Calculated properties

When the reaction O-H* + SiH2I2 → O-SiHI2* + H2 (first ligand exchange) on OH-functionalized amorphous SiO2 (4.1 groups/nm²) (1.45 nm² cell) is calculated with r2SCAN+rVV10 (remark: this method missed its lab check on barriers; a lower path may exist; one patch of a glass that a learned potential made), the energy barrier relative to the adsorbed reactants is 1.29 eV, the ΔE‡ relative to separated reactants is 0.59 eV, the reverse activation energy relative to the adsorbed products is 1.83 eV and the effective barrier with desorption included (largest climb from any state to a later one along the reaction path) is 1.29 eV.
When the etch step (*Si)SiF3 + HF(g) → *SiH + SiF4(g) (HF breaking the last Si-Si back bond; once the site has reacted with 2 F2) on Si(100)(2×1)-F, one F atop each dimer atom (1.18 nm² cell) is calculated with RPBE//r2SCAN+rVV10 (remark: r2SCAN+rVV10 missed its lab check on barriers), the activation barrier relative to the adsorbed state is 1.61 eV, the energy of the transition state relative to the isolated reactants is 1.75 eV, the reverse activation energy from the adsorbed products is 3.64 eV and the overall activation energy with desorption included, taken as the largest climb from any state to a later one is 1.75 eV.